DFT results

r2SCAN+U gives monoclinic Cr9 Li5 O14 (Pm) a crystal density of 4.51 g/cm³, an E_hull (compound itself excluded from the hull) of 81 meV/atom and a density of states at the Fermi level of 0.03 per eV per atom.
r²SCAN predicts that trigonal Co2 H1 Na1 O4 (P-3m1) (non-spin-polarized) has a crystal density of 5.08 g/cm³ and a cohesion energy of 4.44 eV atom⁻¹.
r²SCAN gives YSiTe3 (P21/c) a crystal density of 5.37 g/cm³ and a cohesion energy of 3.99 eV atom⁻¹.
r²SCAN predicts that orthorhombic thallium magnesium chloride (Pnma) has a crystal density of 4.52 g/cm³ and a cohesion energy of 3.32 eV atom⁻¹.
r2SCAN+rVV10 gives Gd5O4(SeO3)2Br3 (C2/m) a crystal density of 6.60 g/cm³, an E_hull (compound itself excluded from the hull) of 0 meV/atom and a cohesion energy of 5.73 eV atom⁻¹.
r²SCAN predicts that monoclinic Cu1 La2 O6 Pb1 (P21/c) has a crystal density of 7.77 g/cm³, an E_hull (compound itself excluded from the hull) of 78 meV/atom and a cohesion energy of 5.45 eV atom⁻¹.
r²SCAN gives MoAl3 (Immm) (no spin) a crystal density of 4.93 g/cm³, a cohesion energy of 4.39 eV atom⁻¹ and a density of states at the Fermi level of 0.822 per eV per atom.
r2SCAN+U gives NiRhF4 (C2/m) a crystal density of 5.34 g/cm³ and an E_hull (compound itself excluded from the hull) of 146 meV/atom.